With MACE-MPA-0 (machine-learned potential), we obtain for La<sub>6</sub>NbO<sub>12</sub> (space group R-3) a bulk modulus of 109 GPa. With DFT-HSE06, we obtain for the (110) surface plane of CaBiO<sub>2</sub>I (space group Cmcm) (5.2 Å thick film) a calculated band gap of 4.19 eV. With PET-MAD-S 1.6 (machine-learned potential), we obtain for a neutral Ge vacancy (site 1 of 3) in Ir5Ge7 (space group I4mm) (36-atom cell, Ge-rich) a formation energy of 2.35 eV. Calculations on the (100) surface plane of Cu<sub>8</sub>P (space group I4/mmm) (3.8 Å thick film) with DFT-r2SCAN yield a mean distance to the nearest neighbour of 2.408 Å, a distance between the film's outermost nuclei of 2.373 Å and a shortest distance between two atoms of 2.358 Å.